Simulation summary

With RPBE, we obtain for substitutional Mg at the Σ5(210)[001] symmetric tilt grain boundary in fcc Cu (1 Mg atom per 0.14 nm² of GB, loaded normal to the GB at 0 K, lateral dimensions fixed, 30-site bicrystal, minimum width 3.6 Å, GB spacing 12 Å, strain relative to the clean bicrystal length, tension positive) (remark: not fully relaxed) a normal stress σ at a strain of 21% of 6.7 GPa.